formula	space group	method	result
orthorhombic Rb3AgF4	Pmn21	hybrid DFT (HSE06)	computed bandgap energy 4.27 eV
K2PtCl4	P4/mmm	r2SCAN+rVV10	VB1–VB2 splitting 0.00 eV